crystal	system	theory	remark	initial-state chemical shift of the O 1s binding energy from its mean in the defect-free film [eV]	initial-state O 1s core-level binding energy shift relative to the same atom in the defect-free structure [eV]
amorphous InGaZnO4	O atom (bonded to 3 Ga; 3.55 Å from the defect) at interstitial H (charge +1; as a hydroxyl; nearest metals Ga at 2.4 Å, Zn at 2.5 Å, In at 2.7 Å, Ga at 2.8 Å and In at 3.1 Å)	DFT (r2SCAN)	not checked against measurements; a learned potential made the glass; without the cell's charged background, about 0.2 eV higher per unit of positive charge; with the core hole its sign may differ	0.72	0.68